Simulation summary

With DFT (r2SCAN), we obtain for CrNi2Rh5 [I4/mmm] a magnetic moment of 0.1 μB/atom.

Calculations on Ba6Rh2As [C2/m] with r2SCAN+rVV10 yield a magnetic moment of 0.0 μB/atom.

Calculations on monoclinic Fe2TlS3 [#11] with DFT (r2SCAN) yield a magnetic moment of 0.0 μB/atom.

Calculations on triclinic AgCoS2O8 [#2] with r2SCAN+U yield a magnetic moment of 0.0 μB/atom.

Calculations on monoclinic C20H12MnN2O4 [#15] with r2SCAN+rVV10 yield a magnetic moment of 0.0 μB/atom.

With DFT (r2SCAN), we obtain for RbMnHfS3 [Cmcm] a magnetic moment of 0.7 μB/atom.

With DFT (r2SCAN), we obtain for tetragonal Co2TaTi [#123] a magnetic moment of 0.7 μB/atom.

Calculations on rhombohedral cobalt zirconium hexafluoride (CoZrF6) [#166] with r2SCAN+U yield a magnetic moment of 0.0 μB/atom.

With DFT (r2SCAN), we obtain for orthorhombic AlPt2O6 [#58] a magnetic moment of 0.1 μB/atom.

With r2SCAN+U, we obtain for tetragonal CrLiF4 [#109] a magnetic moment of 0.5 μB/atom.

With r2SCAN+U, we obtain for monoclinic trititanium pentaoxide (Ti3O5) [#12] a magnetic moment of 0.0 μB/atom.

With r2SCAN+U, we obtain for NaBa3FeO6 [R-3c] a magnetic moment of 0.0 μB/atom.

With r2SCAN+U+rVV10, we obtain for cubic InMn3Cs4Cl12 [#229] a magnetic moment of 0.0 μB/atom.

Calculations on monoclinic C4H10Cl4NbS2 [#4] with r2SCAN+rVV10 yield a magnetic moment of 0.0 μB/atom.

With DFT (r2SCAN), we obtain for hexagonal NpLa3O6Cl3 [#176] a magnetic moment of 0.0 μB/atom.

With r2SCAN+U, we obtain for Ag2MgFeF7 [Imma] a magnetic moment of 0.0 μB/atom.

Calculations on tetragonal GaZn3Mg4Ba2 [#115] with DFT (r2SCAN) yield a magnetic moment of 0.1 μB/atom.

With DFT (r2SCAN), we obtain for monoclinic LuEuF5 [#15] a magnetic moment of 1.0 μB/atom.

With r2SCAN+U+rVV10, we obtain for MnIn3Br5 [I4/mcm] a magnetic moment of 0.0 μB/atom.

With r2SCAN+rVV10, we obtain for tetragonal PaCs4Se4 [#121] a magnetic moment of 0.1 μB/atom.

With r2SCAN+U, we obtain for orthorhombic Pa2NiO6 [#58] a magnetic moment of 0.0 μB/atom.

Calculations on rhombohedral ScNiF6 [#148] with r2SCAN+U yield a magnetic moment of 0.0 μB/atom.

With DFT (r2SCAN), we obtain for tetragonal SnNbSc [#129] a magnetic moment of 0.2 μB/atom.

Calculations on monoclinic Zr2ZnAg2F14 [#12] with DFT (r2SCAN) yield a magnetic moment of 0.0 μB/atom.

Calculations on AgIrTeO6 [P-31c] with DFT (r2SCAN) yield a magnetic moment of 0.0 μB/atom.

With DFT (r2SCAN), we obtain for Co4B3 [C2/c] a magnetic moment of 0.0 μB/atom.

With DFT (r2SCAN), we obtain for tetragonal NiCo2Ta [#119] a magnetic moment of 0.5 μB/atom.

With DFT (r2SCAN), we obtain for orthorhombic Ir2Rh3V3 [#71] a magnetic moment of 0.2 μB/atom.

With r2SCAN+U, we obtain for orthorhombic VScLiO4 [#74] a magnetic moment of 0.0 μB/atom.

With DFT (r2SCAN), we obtain for hexagonal MnYC2 [#194] a magnetic moment of 0.0 μB/atom.

With r2SCAN+U+rVV10, we obtain for monoclinic ScCoTlCl6 [#5] a magnetic moment of 0.0 μB/atom.

Calculations on rhombohedral CuNi2Sr [#166] with DFT (r2SCAN) yield a magnetic moment of 0.1 μB/atom.